First-principles data

Calculations on a neutral Ru atom interacting with a second neutral Ru atom in vacuum (lowest potential curve found, separated-atom asymptote set to zero) with scalar-relativistic r2SCAN (remark: not checked against measurements) yield a pair potential V(r) at r = 0.3 Å of 11343.1 eV, a pair potential V(r) at r = 0.35 Å of 7795.0 eV, a pair potential V(r) at r = 0.4 Å of 5392.0 eV, a pair potential V(r) at r = 0.45 Å of 3806.9 eV, a pair potential V(r) at r = 0.5 Å of 2780.7 eV and a pair potential V(r) at r = 0.6 Å of 1582.8 eV.